| Compound | Symmetry | Functional | Remark | Formation energy per atom [eV/atom] |
|---|---|---|---|---|
| LiZr2Mg2 | I4/mmm | OFR2 | - | 0.17 |
| MgAg2SnS4 | P-42m | GGA-PBEsol | - | -0.53 |
| Zn2Hg2CdSe5 | I-4m2 | HSE | - | -0.61 |
| ordered Sn0.25Ge0.75 | Pmn21 | PET-OMat-S (machine-learned potential) | - | 0.03 |
| Pt3Ti3Ge2C | I-4m2 | rev-vdW-DF2 | doubtful: it includes the strain energy of another functional's geometry | -0.38 |
| Ti4AgZn | P4/mmm | r²SCAN | - | -0.12 |
| Mo2MgO4 | Fd-3m | r²SCAN | - | -1.93 |
| Al5GaNAs5 | P3m1 | SevenNet-l3i5 (machine-learned potential) | - | -0.40 |